When O-site C in rutile SnO2 (charge +3, spin 1/2, about C1 symmetry, nucleus: Sn with 6 O at 1.98 to 2.29 Å, 3.16 Å from the atom with the most spin) is calculated with HSE06 (remark: this charge is never the stable one; a lower, rearranged state exists; the isotropic part lacks core polarization), the principal ¹¹⁹Sn hyperfine value (smallest in size) is -99.1 MHz, the principal ¹¹⁹Sn hyperfine value (middle in size) is -100 MHz and the principal ¹¹⁹Sn hyperfine value (largest in size) is -120 MHz.